Calculations on the reaction C3H8(g) → CH(CH3)2* + H* (dissociative adsorption; CH(CH3)2 goes to the Al atom and H to the N atom) at two bonded surface atoms (bare Al and bare N) on clean (11-20) surface of AlN (slab area 1.07 nm² per cell) with r2SCAN+rVV10 yield a zero-point correction to the activation barrier (from the adsorbed state) of -0.13 eV, a zero-point correction to the transition-state energy (relative to the separated reactants) of -0.10 eV, a zero-point correction to the adsorption energy before reaction of 0.02 eV and a zero-point correction to the reaction energy (from the separated reactants to the product) of -0.02 eV.